{"compound": "amorphous-phase InGaZnO₄", "system": "24 Zn atoms, sample 2, generated by quenching, no defect introduced", "method": "HSE06 on r2SCAN geometries", "remark": "such values missed their lab check; a learned potential made the glass", "mean absolute ⁶⁷Zn NQCC (C_Q) over all Zn nuclei [MHz]": 24.2, "average absolute ⁶⁷Zn NQCC (C_Q) across the 21 sites bonded to 4 O atoms [MHz]": 25.7}
{"compound": "amorphous Al₂O₃ surface with an OH density of 7.2 nm⁻²", "system": "reaction butanal → C4H7O* + H* (as an enolate), 1.11 nm² surface unit cell, gas-phase pressure of 10 Pa", "method": "transition-state theory on r2SCAN+rVV10", "remark": "this method missed its lab check on sticking probabilities; includes a surface proton's move; one patch of a glass that a learned potential made; the slab has a lower form; with estimated vibrations", "log₁₀ of the Arrhenius prefactor for the surface reaction starting from the adsorbed state, in s⁻¹, at 250 °C": 11.7, "log10 of the rate constant from the adsorbed state in s⁻¹ at 250 °C": 3.1}
{"compound": "amorphous multicomponent oxide with In, Ga and Zn cations in a mole ratio of 1:3:2", "system": "O atom (bonded to 1 In, 2 Ga and 1 Zn; 3.34 Å from the defect) at an O vacancy holding two H (charge +2; as one H on metal and a hydroxyl; the missing O was bonded to 1 Ga and 3 Zn; nearest metals Ga at 1.7 Å, Zn at 2.1 Å, Zn at 2.2 Å, Zn at 2.7 Å and Ga at 3.0 Å)", "method": "r2SCAN", "remark": "such values missed their lab check; a learned potential made the glass; includes a lasting rearrangement of the glass", "oxygen-17 quadrupolar coupling C_Q [MHz]": 3.64, "η_Q": 0.21}
{"compound": "protonation of adsorbed acac by CH₃OH* to form Hacac* and CH₃O* on Ru(10-11)", "system": "Hacac: acetylacetone (enol), acac: acetylacetonate", "method": "harmonic transition-state theory on rev-vdW-DF2", "remark": "this method missed its lab check on barriers", "log10 of the forward rate constant in site⁻¹ s⁻¹ at 200 °C and unit coverages": 7.9, "log10 of the forward rate constant in site⁻¹ s⁻¹ at 300 °C and unit coverages": 8.7, "log10 of the forward rate constant in site⁻¹ s⁻¹ at 400 °C and unit coverages": 9.2, "log10(k_rev/s⁻¹) at 300 °C, per site at unit coverages": 8.6}
{"compound": "free-standing (-111) slab of monoclinic (P21/c) HfO₂ with 5 cation layers", "system": "adsorbate density 1 NH₃/44 Å² on each face", "method": "r2SCAN+rVV10", "remark": "not checked against measurements", "average bond length of 4-fold coordinated surface O [angstrom]": 2.18, "average Bader charge of 4-fold coordinated surface O [e]": -1.35}
{"compound": "SiH(NMe2)3 adsorbed on α-cristobalite SiO2(101) with 2.4 OSiMe3 and 2.4 OH per nm²", "system": "not dissociated, surface concentration 0.61E14 cm-2", "method": "r2SCAN+rVV10", "remark": "distant slab atoms move, so it may depend on the cell's size; one of several forms of this termination", "net QTAIM charge of the adsorbate [e]": 0.07, "adsorption-induced vacuum level shift [eV]": -0.24}
{"compound": "Pca2₁ Hf₀.₂₅Zr₀.₇₅O₂", "system": "fully relaxed, one Zr₂₄Hf₈O₆₄ special quasirandom structure (SQS), single-domain, x_1 along the long axis and x_3 along P, with P referenced to fluorite", "method": "r2SCAN", "remark": "not checked against measurements", "stiffness matrix element C11 [GPa]": 365, "stiffness matrix element C22 [GPa]": 396, "stiffness matrix element C33 [GPa]": 388, "stiffness matrix element C23 [GPa]": 128, "stiffness matrix element C13 [GPa]": 106, "stiffness matrix element C12 [GPa]": 140}
{"compound": "BaSn", "space_group": "Cmcm, no. 63", "system": "geometry optimized at the r²SCAN level, axis convention c < a < b", "method": "r2SCAN", "ρ₀λ product along a (constant mean free path approximation) [×10⁻¹⁶ Ω m²]": 81.0, "product of bulk resistivity and electron mean free path for current along b, with constant mean free path [×10⁻¹⁶ Ω m²]": 242, "(ρ₀λ)_c, constant mean free path [×10⁻¹⁶ Ω m²]": 49.5, "resistivity-mean free path product ρλ in the constant-λ approximation (from the orientationally averaged conductivity) [×10⁻¹⁶ Ω m²]": 81.8}
{"compound": "zinc-blende SiGe", "space_group": "F-43m", "system": "Sb on Si's site next to a vacancy of Ge, an ordered alloy, net spin 0 μB at charge -1 and 1 μB at charge -2", "method": "DD-r2SCAN", "remark": "it has rearranged away from the named sites; the same atoms are lower as another defect", "configuration coordinate displacement ΔQ for the -1/-2 transition [amu^½ Å]": 9.24, "maximum ionic displacement between the -1 and -2 charge states [angstrom]": 0.64}
{"compound": "adsorbed SO₂Cl₂ on bare Cu(111)", "system": "coverage 1.14 per nm², reacted: split into SO2 (on Cu) and 2 × Cl (on Cu), 2 S-Cl bonds opened", "method": "vdW-DF2", "shortest interfacial Cl-Cu bond, adsorbate Cl to substrate Cu [angstrom]": 2.45}
{"compound": "amorphous multicomponent oxide with In, Ga and Zn cations in a mole ratio of 1:3:6", "system": "O atom (bonded to 4 Zn; 2.73 Å from the defect) at interstitial H (charge -1; as H on metal; nearest metals Zn at 1.6 Å, Zn at 1.7 Å, Zn at 2.7 Å, Zn at 3.0 Å and Zn at 3.0 Å)", "method": "LAK on r2SCAN geometries", "remark": "such values missed their lab check; a learned potential made the glass; usually not the lowest form at this charge", "oxygen-17 quadrupolar coupling C_Q [MHz]": 2.15}
{"compound": "elemental silicon", "system": "Cu in an interstitial position neighboring Zn at a substitutional site (Cuᵢ–Zn_Si), charge 0, spin 1/2, about Cs symmetry, nucleus: Si with 3 Si at 2.34 to 2.36 Å, 1 Cu at 2.53 Å and 1 Zn at 2.55 Å, with the most spin, mean of 2 alike", "method": "HSE06", "remark": "the isotropic part lacks core polarization", "weakest principal silicon-29 hyperfine coupling [MHz]": -47.0, "²⁹Si principal hyperfine coupling constant (intermediate in magnitude) [MHz]": -48.1, "²⁹Si HF tensor principal value A_ii (largest in magnitude) [MHz]": -116}
{"compound": "yttrium monosilicide", "space_group": "Cmcm, no. 63", "system": "Y excess of 0.2 at.%", "method": "PBEsol + transition-state theory with r2SCAN vibrations", "remark": "the same calculation in r2SCAN missed its lab check on diffusion in compounds; a lower path may exist", "E_a of Si net-transport diffusivity (not tracer) at 300 °C, ∥ c [eV]": 1.32, "log10 of the mass-transport (non-tracer) diffusion coefficient of Si along the c axis in cm²/s at 100 °C": -20.5, "log10 of the mass-transport (non-tracer) diffusion coefficient of Si along the c axis in cm²/s at 300 °C": -14.3, "log10 of the mass-transport (non-tracer) diffusion coefficient of Si along the c axis in cm²/s at 400 °C": -12.5}
{"compound": "the gas-phase oxidative addition IrCl3 + HCl → IrHCl4", "method": "CCSD(T)//ωB97X-D3(BJ)", "remark": "the same calculation in ωB97M-V missed its lab check on transition metals' reaction enthalpies; strong spin-orbit coupling is left out", "reaction enthalpy ΔH_r (298 K) [kJ/mol]": -23.8}
{"compound": "H_ad–Ti_Mo complex, free-standing 2H-phase MoSe₂ single layer", "method": "r2SCAN+rVV10", "remark": "the same atoms are lower as another defect; not checked against measurements", "binding energy for neutral defects (isolated defects minus complex) [eV]": 1.25}
{"compound": "dissociation of H₂S into H⁺ and HS⁻ in aqueous solution", "system": "ligand, in any protonation state: sulfide", "method": "PBE0-D3(BJ)/SMD//B3LYP-D4 with no outer waters and a literature proton hydration energy", "remark": "the same calculation in ωB97M-V/SMD missed its lab check; the method's mean absolute error on like measurements is 3.8 log units", "acid dissociation exponent at 25 °C": 15.1}
{"compound": "PFO* → PF* + O* on Mo(110)", "method": "RPBE//rev-vdW-DF2", "remark": "not checked against measurements", "reaction energy for separately adsorbed reactants and products [eV]": -1.46}
{"compound": "aqueous [Ru(C5H8NO2)(H2O)4]²⁺", "system": "octahedral, doublet, ligand bound by 1 amine N and 1 carboxyl O; ligand, in any protonation state: L-prolinate", "method": "ωB97M-V/SMD//B3LYP-D4 with no outer waters", "HOMO energy level (E_HOMO) [eV]": -9.936, "lowest virtual orbital energy ε_L (possibly a diffuse state) [eV]": -1.322, "ΔG_solv (implicit solvent) [kJ/mol]": -990.8, "magnitude of the dipole moment with the center of mass as origin [D]": 21.41}
{"compound": "bcc W(110) / 6 atomic planes of Ta-terminated anti-CdI2-type Ta2N(0001) / bcc W(110) junction", "system": "stacking listed from the bottom, 9:8:9 coincidence supercell, up to 2.1% strain, close-packed rows aligned", "method": "r2SCAN", "remark": "an idealized interface", "interlayer gap between the Ta₂N and the upper W [angstrom]": 2.35, "shortest N-W distance across the top Ta₂N/W interface [angstrom]": 3.73, "shortest Ta-W distance across the top Ta₂N/W interface [angstrom]": 2.75}
{"compound": "H₃O⁺-assisted hydrolytic Si–C bond rupture in aqueous medium (Si(OH)F₂-CH₂SiH₃ cluster for SiC or SiCO)", "system": "associative pathway, 3 additional explicit waters, etchant concentration 1 mol/L", "method": "ωB97M-V/SMD//B3LYP-D4", "remark": "this method missed its lab check; probably too high, as the hydronium must stay beside the bond", "Gibbs free energy of the reactant complex relative to the separated reactants at 25 °C [kJ/mol]": 33.4, "first transition-state free energy referenced to the reactants at infinite separation (silicon–oxygen bond formation, 25 °C) [kJ/mol]": 59.7, "Gibbs free energy of TS2 (Si–C bond cleavage with 3 H transfers) relative to the separated reactants at 25 °C [kJ/mol]": 188.3, "Gibbs free energy of the product complex relative to the separated reactants at 25 °C [kJ/mol]": -32.7}
{"compound": "subsurface interstitial O under the ferromagnetic Ni(111) surface", "system": "O in its lowest-energy position at depths up to 2.15 Å, 2.1 atoms nm⁻²", "method": "rev-vdW-DF2", "height of O relative to the top atomic plane of the clean surface [angstrom]": -0.62, "O–Ni NN distance [angstrom]": 1.83, "O Bader charge [e]": -0.98, "change in the slab's magnetic moment [μB]": -0.4}
{"compound": "one Kr atom on free-standing graphene with a six-atom hole (one ring)", "system": "at the transition state for passing through", "method": "r2SCAN+rVV10", "remark": "within the noise", "imaginary wavenumber along the reaction path (frozen sheet) [cm-1]": 27}
{"compound": "interstitial molecular O₂ in amorphous In-Ga-Zn-O with In:Ga:Zn of 3:2:1", "system": "E_F = E_C, O₂ gas reference", "method": "r2SCAN", "remark": "a learned potential made the glass; not checked against measurements, and a related check on crystals missed; without dispersion", "standard deviation σ of ΔE_f(q = 0) over sites adjoining voids [eV]": 0.33, "standard deviation σ of ΔE_f(q = -1) over sites adjoining voids [eV]": 0.22, "standard deviation σ of ΔE_f(q = -2) over sites adjoining voids [eV]": 0.24}
{"compound": "gaseous Ti(O2CtBu)3(OtBu)", "system": "from the crystal with space group P21, 2 formula units per primitive cell", "method": "rev-vdW-DF2", "molecular dipole moment [D]": 1.00, "average length of the Ti–O bonds [angstrom]": 2.060}
{"compound": "gas-phase oxidative addition NbCp(CO)3 + SiH4 → NbH(SiH3)Cp(CO)3", "method": "PW6B95-D3(BJ)//ωB97X-D3(BJ)", "remark": "the same calculation in ωB97M-V missed its lab check on activation energies", "H(TS) − ΣH(isolated starting reactants) at 298 K for step 2 of 2 on the singlet path [kJ/mol]": -81.3}
{"compound": "bixbyite diindium trioxide", "system": "In-site Y (YIn), charge +1, spin 1/2, on the In site with 6 O at a mean 2.19 Å, about C2 symmetry, nucleus: Y with 6 O at 2.19 to 2.30 Å, part of the defect, 3.69 Å from the atom with the most spin", "method": "HSE06", "remark": "the isotropic part lacks core polarization", "⁸⁹Y principal hyperfine coupling constant (smallest in magnitude) [MHz]": -0.03, "⁸⁹Y principal hyperfine coupling constant (intermediate in magnitude) [MHz]": 0.03, "⁸⁹Y hyperfine A-tensor eigenvalue of largest magnitude [MHz]": 0.18}
{"compound": "gas-phase reaction between Ta(CH₃)₃Cl₂ and atomic H yielding Ta(CH₃)₃Cl and HCl by abstraction", "method": "ωB97M-V//ωB97X-D3(BJ)", "remark": "this method missed its lab check on transition metals' reaction enthalpies; strong spin-orbit coupling is left out", "reaction enthalpy ΔH_r (298 K) [kJ/mol]": -13.5, "Δ_rG(100 °C, 1 bar) [kJ/mol]": -39.8, "Δ_rG(200 °C, 1 bar) [kJ/mol]": -47.3, "Δ_rG(300 °C, 1 bar) [kJ/mol]": -54.7, "Δ_rG(400 °C, 1 bar) [kJ/mol]": -62.0}
{"compound": "CCH₂CHCCCH₂CHC* → CCHCH₂CCCHCHC* + H* on Ir(111)", "method": "optB88-vdW//rev-vdW-DF2", "remark": "not checked against measurements", "reaction energy for separately adsorbed reactants and products [eV]": -0.25}
{"compound": "gas-phase fragmentation [Re(NH₂)]⁻ → [NH₂]⁻ + Re", "method": "ωB97M-V//ωB97X-D3(BJ)", "remark": "not checked against measurements; a structure keeps a stray imaginary mode", "dissociation energy (T = 0 K) [eV]": 2.64}
{"compound": "Ga-doped tetragonal (P42/nmc) Hf₀.₇₅Zr₀.₂₅O₂ with Ga on 6.25% of cation sites and compensating vacancies on 1.56% of O sites", "system": "zero external stress, random alloy modelled by one Hf₂₃Zr₇Ga₂O₆₃ SQS", "method": "LDA", "remark": "not checked against measurements; the tetragonal cell is distorted, and is tetragonal only on average", "calculated bandgap energy (counting any defect levels) [eV]": 3.97}
{"compound": "amorphous In-Ga-Zn oxide (In:Ga:Zn = 1:1:2)", "system": "O atom (neighbours Ga at 1.91 Å (which has 3 O), Zn at 2.11 Å (4 O), In at 2.12 Å (5 O), In at 2.31 Å (6 O); 2.36 Å from the defect) at an O vacancy (charge 0; the missing O was bonded to 1 In, 1 Ga and 1 Zn; nearest metals Ga at 1.4 Å, In at 1.8 Å, Zn at 2.4 Å, Zn at 3.2 Å and Zn at 3.3 Å)", "method": "LAK ΔSCF on r2SCAN geometries", "remark": "not checked against measurements; a learned potential made the glass", "O 1s core-level shift (CLS) from the mean O binding energy in the pristine film [eV]": -0.65}
{"compound": "gas-phase dissociative ionization e⁻ + GeHMeCl2 → GeMeCl2 + H⁺ + 2 e⁻", "method": "ωB97M-V//ωB97X-D3(BJ)", "remark": "not checked against measurements", "thermochemical threshold at 0 K [eV]": 16.84}